Ba2Au2CoO2Se2 (I4/mmm, No. 139) by PET-OMat-S (machine-learned potential) → elastic stiffness constant C44 26.30 GPa, Poisson's ratio from the Hill-averaged bulk and shear moduli 0.329, speed of sound (longitudinal, polycrystalline) 3.471 km/s, aggregate shear-wave velocity VS 1.752 km/s, ΘD (elastic) 214.1 K